Computed values

- Zn₃Ag₉Sr in P-1, Srᵢ⁰, 26 atoms per supercell: HSE06 density of states N(E) averaged over approximately EF ± 0.4 eV 0.282 states/eV per atom
- RhCoTi in P2/c: r2SCAN (remark: doubtful: it relaxed to a cell whose proportions differ from the given one's by over 8%) density of states N(E) averaged over approximately EF ± 0.4 eV 0.684 states/eV per atom, DOS spin polarization near EF -23.38 %, maximum site-projected spin moment 1.808 Bohr magnetons
- Fe₂Y₃B₂N₃ in I4/mmm, V_B⁰, 50 atoms per supercell: PBEsol density of states N(E) averaged over approximately EF ± 0.4 eV 0.303 states/eV per atom, DOS spin polarization near EF -15.94 %, total spin magnetic moment of the cell 12.32 Bohr magnetons, maximum site-projected spin moment 1.554 Bohr magnetons
- Sc₂Y₂BBr₅ in C2/m, Y_Sc⁰, 30 atoms per supercell: LDA density of states N(E) averaged over approximately EF ± 0.4 eV 0.405 states/eV per atom
- Pt₄S₃Te₅ in P3m1, I_Te (site 2 of 5), 1/20 substitution: HSE06+D3(BJ) (remark: doubtful: it relaxed to a cell whose proportions differ from the given one's by over 8%) density of states N(E) averaged over approximately EF ± 0.4 eV 0.244 states/eV per atom
- SnIr₆Ge in I-42m: r²SCAN-L density of states N(E) averaged over approximately EF ± 0.4 eV 0.701 states/eV per atom
- Al₄NiCoIr₂ in P4/mmm, Au_Ni, 1/4 substitution: r²SCAN+rVV10 density of states N(E) averaged over approximately EF ± 0.4 eV 0.298 states/eV per atom, DOS spin polarization near EF 21.44 %, total spin magnetic moment of the cell 3.531 Bohr magnetons, maximum site-projected spin moment 1.141 Bohr magnetons
- Al₂CoRh₂MnTi₂ in P-4m2, Fe_Co, 1/4 substitution: HSE06 (remark: doubtful: the average over energy may be far from the value at the Fermi level itself, and can even change the other way) density of states N(E) averaged over approximately EF ± 0.4 eV 0.353 states/eV per atom
- BiIn₃Mg₁₂ in P4/mmm: LDA (remark: doubtful) density of states N(E) averaged over approximately EF ± 0.4 eV 0.363 states/eV per atom
- Al₃Cu₃Ni₂ in P-62m, Ga_Al, 1/9 substitution: HSE06 density of states N(E) averaged over approximately EF ± 0.4 eV 0.217 states/eV per atom
- Mo₅NbTi₂ in I4/mmm: r²SCAN+SOC density of states N(E) averaged over approximately EF ± 0.4 eV 0.987 states/eV per atom
- In₂Ni₄LaCa in Pmm2: r²SCAN+rVV10 density of states N(E) averaged over approximately EF ± 0.4 eV 0.701 states/eV per atom
- Ni₃RhCa₂Sb₄ in C222, Pd_Ni (4-fold site), 1/9 substitution: PBEsol density of states N(E) averaged over approximately EF ± 0.4 eV 0.577 states/eV per atom
- NbW in P4/nmm: PBEsol density of states N(E) averaged over approximately EF ± 0.4 eV 0.650 states/eV per atom
- Cu₂Ag₃La₂ in C2/m, Pb_Ag (11-fold site), 1/12 substitution: PBEsol density of states N(E) averaged over approximately EF ± 0.4 eV 0.596 states/eV per atom
- PdPt₂RhSc₄ in R-3m, Zn_Pt, 1/8 substitution: BEEF-vdW density of states N(E) averaged over approximately EF ± 0.4 eV 0.644 states/eV per atom
- Sn₃MoHfSe₁₀ in Cm: vdW-DF-cx density of states N(E) averaged over approximately EF ± 0.4 eV 0.364 states/eV per atom
- In₃Pd₂ in P-3m1: OFR2 density of states N(E) averaged over approximately EF ± 0.4 eV 0.278 states/eV per atom
- Hf2Pd9Bi in P4/mmm, neutral Pd vacancy (site 4 of 4), 24-atom cell: optB86b-vdW density of states N(E) averaged over approximately EF ± 0.4 eV 0.349 states/eV per atom
- Pd9CuIn2 in P4/mmm, neutral Cu-on-Pd antisite (site 2 of 4), 24-atom cell: rVV10 density of states N(E) averaged over approximately EF ± 0.4 eV 0.785 states/eV per atom
- VWS₃Se in P3m1: vdW-DF density of states N(E) averaged over approximately EF ± 0.4 eV 0.248 states/eV per atom, DOS spin polarization near EF -35.39 %, maximum site-projected spin moment 0.917 Bohr magnetons
- TaPd5Al in P4/mmm, neutral He interstitial, 28-atom cell: r2SCAN density of states N(E) averaged over approximately EF ± 0.4 eV 0.446 states/eV per atom
- La2PdNi3As4 in P-4m2: HSE06 density of states N(E) averaged over approximately EF ± 0.4 eV 0.334 states/eV per atom
- Nb3Te4 in P63/m, Cl substituting for Te (6-fold site), 1 in 16: r²SCAN+D3(BJ) density of states N(E) averaged over approximately EF ± 0.4 eV 0.366 states/eV per atom
- Zn₃Ni₇ in C2/m: r2SCAN density of states N(E) averaged over approximately EF ± 0.4 eV 0.788 states/eV per atom, DOS spin polarization near EF -45.40 %, maximum site-projected spin moment 0.483 Bohr magnetons
- NiCoTi₂Si₂ in Pmc2₁, Co_Ni⁰, 24 atoms per supercell: r²SCAN+rVV10 (remark: doubtful: the average over energy may be far from the value at the Fermi level itself, and can even change the other way) density of states N(E) averaged over approximately EF ± 0.4 eV 0.690 states/eV per atom
- AgTi₂ in I4/mmm, Bi_Ag, 1/9 substitution: r²SCAN+SOC density of states N(E) averaged over approximately EF ± 0.4 eV 0.834 states/eV per atom
- ZrHfCN in P4mm, V_Hf⁰ (next to 4 C and 2 N), 48 atoms per supercell: rev-vdW-DF2 density of states N(E) averaged over approximately EF ± 0.4 eV 0.233 states/eV per atom
- BaSi₆ in Cmcm, Ga_Si (site 2 of 3), 1/36 substitution: PBEsol density of states N(E) averaged over approximately EF ± 0.4 eV 0.307 states/eV per atom
- Y5Ir3 in P63/mcm, Hf substituting for Y (14-fold site), 1 in 20: PBEsol density of states N(E) averaged over approximately EF ± 0.4 eV 0.725 states/eV per atom
- Hf₄C₃S in R-3m: PBEsol density of states N(E) averaged over approximately EF ± 0.4 eV 0.308 states/eV per atom
- MoW₇N₈ in P2, V_W⁰ (site 3 of 4), 32 atoms per supercell: r²SCAN+SOC density of states N(E) averaged over approximately EF ± 0.4 eV 0.429 states/eV per atom